Mg14YMn (P-6m2), neutral Mn-on-Mg antisite (next to 12 Mg), 32-atom cell, from the pure elements by MACE-MPA-0 (machine-learned potential) -> formation energy 0.74 eV
Ru2Co2CuAl5 (P4/mmm, tetragonal) by DFT-PBEsol (remark: doubtful) -> electronic density of states near the Fermi level (within about 0.2 eV) 0.401 states/eV per atom
La3RuIn (P63/mmc, hexagonal) by DFT (r2SCAN) -> lattice constant a 7.629 Å, unit cell dimension c 5.978 Å, volumetric mass density 6.971 g/cm^3, average nearest-neighbor distance 2.966 Å, smallest interatomic separation 2.803 Å
Sc5GeS5 (C2/m, monoclinic), (010)-oriented surface, 7.8 Å thick by hybrid DFT (HSE06) -> electronic density of states near the Fermi level (within about 0.2 eV) 0.273 states/eV per atom